Calculated properties

OH-terminated α-cristobalite SiO2(101) with 4.9 single Si-OH groups per nm², band of the C-C stretch of CH bonded to two C and Ru (mixed with the bend of CH bonded to two C and Ru; the higher in wavenumber of 2 such; 2 modes per cell) at the reacting site before the step O-Ru(C5H5)* + H2O → O-Ru(OH)* + CpH (earlier: RuCp2 binds at O-H and loses Cp as CpH), 1.6 nm² supercell | rev-vdW-DF2 | average interatomic distance in the bonds that stretch 1.442 angstrom